Calculated properties

Holes in monoclinic V2Cd2O7 (C2/m, no. 12) was studied in HSE06 + SOC, where its Seebeck coefficient at 300 K (doping 1e+18 per cm³) equals 634 μV/K, its Seebeck coefficient at 300 K (doping 1e+19 per cm³) equals 437 μV/K, its Seebeck coefficient at 300 K (doping 1e+20 per cm³) equals 245 μV/K and its Seebeck coefficient at 300 K (doping 1e+21 per cm³) equals 101 μV/K.